Q: What does PBEsol give for In5N2PAs2 (R3m)?
A: The ΔEf is 0.08 eV/atom.

Q: What does BEEF-vdW give for LiMnZrS4 (Imma) (remark: doubtful: it includes the strain energy of another functional's geometry)?
A: The ΔEf is -1.24 eV/atom.

Task: estimate the PBEsol result for CaAuInGa (C2/m).
Answer: ΔEf -0.60 eV/atom

Q: What does SCAN give for Be2MgZnGe4N8 (Pm) (remark: doubtful: it includes the strain energy of another functional's geometry)?
A: The ΔEf is -0.51 eV/atom.